Simulation summary

According to HSE06 on r²SCAN+rVV10 geometries, a free-standing Hf₀.₅Zr₀.₅O₂ slab (parent phase: polar orthorhombic Pca21, orientation: (001), cation layers: 6) (polar axis c, Hf and Zr in alternate planes, with 2 × (OH⁻ added on the positive face and H⁺ added on the negative face) per 26 Å² cell, faces named by its polarization as cut) (remark: not checked against measurements; the film left that phase as it relaxed, and what it became depends on the search; rough, as the bare film leaves this phase) has a reaction energy relative to the bare film per pair of charges added to the surfaces, with uptake of H₂O (negative if favorable) of -1.990 eV. According to one-shot HSE06 on r²SCAN+rVV10 orbitals and geometries, a free-standing (001) film of 6 cation layers cut from polar orthorhombic (Pca21) HfO2 (polar axis c, at +3% biaxial strain, with 1 × (OH⁻ added on the positive face and H⁺ added on the negative face) per 28 Å² cell) (remark: not checked against measurements; rough, as the bare film leaves this phase) has a reaction energy relative to the bare film per pair of charges added to the surfaces, with uptake of H₂O (negative if favorable) of -0.237 eV. At the PBEsol on r²SCAN+rVV10 geometries level, a free-standing ZrO₂ slab (parent phase: polar orthorhombic Pca21, orientation: (001), cation layers: 6) (polarization along c, 1 Cl⁻ adsorbed on the positive surface and 1 H⁺ on the negative surface per 27 Å² cell) (remark: not checked against measurements; rough, as the bare film leaves this phase) shows a reaction energy relative to the bare film per pair of charges added to the surfaces, with uptake of HCl (negative if favorable) of -1.709 eV.